Pb3ZrHf2O9 (space group #123) by LDA => volume 13.7 Å³ per atom